* monoclinic hafnia, Y-Li pair (Y_Hf–Li_i), charge -1, spin 1/2, about C1 symmetry, nucleus: Hf with 7 O at 2.05 to 2.26 Å, 5.62 Å from the atom with the most spin: PBEsol on HSE06 geometries (remark: hardly checked against measurements for such a metal; this charge is never the stable one; the orbital term is left out, and may be large; the isotropic part lacks core polarization) Hf-177 isotropic HFCC 17.5 MHz, dipolar ¹⁷⁷Hf hyperfine coupling constant T (A∥ = a_iso + 2T) -0.55 MHz